Calculations on the solute Mn on the (110) surface of Mo (space group Im-3m) (unreconstructed, with the step along [1-11], on the vicinal (5 4 -1) surface with terraces 11.5 Å wide, one Mn per 8.1 Å of step, with Mn in place of a step-edge Mo atom) with PBEsol (remark: converged only to about 0.04 eV) yield a ΔΦ relative to the clean surface of -0.01 eV.

With PBEsol, we obtain for the solute Al on the (100) surface of Cu (space group Fm-3m) (unreconstructed, with the step along [011], on the vicinal (9 -1 1) surface with terraces 11.4 Å wide, one Al per 7.6 Å of step, with Al in place of a step-edge Cu atom) (remark: converged only to about 0.04 eV) a ΔΦ relative to the clean surface of -0.03 eV.